Crystal	System	Method	Remark	ΔE_vac vs. the unmodified surface (referenced to the potential deep in the slab) [eV]
hydroxylated m-HfO2(-111) [2.3 terminal + 2.3 bridging OH nm⁻², 1.5 OH nm⁻² → Br]	1.31 nm^2 surface supercell	r²SCAN+rVV10	-	0.22
H adsorbed on clean Si(100)-p(2×2) with tilted dimers, 1.7 atoms/nm²	1.18 nm^2 surface supercell	r²SCAN+rVV10	this method missed its lab check on level shifts	-0.10